DFT results

Q: What does LAK on r2SCAN geometries give for an O atom (bonded to 1 In and 2 Ga; 3.24 Å from the defect) at interstitial H (charge -1; as a hydroxyl; nearest metals Ga at 2.3 Å, Ga at 2.8 Å, In at 3.3 Å, In at 3.3 Å and In at 3.6 Å) in amorphous InGaZnO4 (cooled at 270 K/ps) (remark: such values missed their lab check; a learned potential made the glass; metals trap two of the electrons, and in HSE06 such forms are almost never as stable as charge +1)?
A: The ¹⁷O quadrupolar coupling constant C_Q is 6.02 MHz.